DFT results

r2SCAN+rVV10 run on 3-atom Ag cluster on bare NiSi(010), in the setting Pnma, whose b is the shortest axis, lowest-energy motif found, surface reactions not excluded (remark: this method missed its lab check; it reacts with the surface, and a lower structure may well be missing; the thin slab distorts; the surface is metastable, as it has a lower form) finished: binding energy per atom against isolated adatoms (positive if bound) = 0.06 eV, energy per atom relative to the bulk metal = 0.00 eV, binding energy per atom against free atoms (positive if bound) = 3.17 eV
r2SCAN+rVV10 run on pseudomorphic Rh on Zr(0001), 2 monolayers (remark: the slab's magnetism may be an artefact) finished: work function = 4.48 eV, shortest distance from the first layer to substrate Zr = 2.64 Å, magnitude of the top layer's Hirshfeld spin moment per atom = 1.44 μB, top layer's d-band centre relative to the Fermi level = -1.48 eV
HSE06-D3(BJ)//r2SCAN+rVV10 run on α-cristobalite SiO2(101) with 4.9 Q3 silanols per nm², etch step (*O)2(*S)SiF + HF(g) + H2O(g) → (*O)(*S)SiF2 + *OH + H2O(g) (HF breaking the Si-O back bond, with H2O as the proton's relay; S in place of one of the site's O neighbours), simulation cell with a 1.63 nm² cross-section parallel to the surface (remark: r2SCAN+rVV10 missed its lab check on barriers; a better way to the gas may need less) finished: overall barrier (largest rise from any state to a later one, desorption included) = 1.37 eV
HISS run on a-In-Ga-O (In:Ga = 3:1) containing an O_i defect, site forming a peroxide O–O dimer in charge state 0, first O bound to In (2.20 Å) and In (2.24 Å), second to Ga (1.89 Å) and In (2.14 Å) (remark: a learned potential made the glass; not checked against measurements, and a related check on crystals missed; a single hole may be bound too weakly; one site in one model) finished: transition level below conduction band (0/-1) = 0.73 eV, transition level below conduction band (-1/-2) = 1.27 eV, transition level above valence band (0/-1) = 2.49 eV, transition level above valence band (-1/-2) = 1.95 eV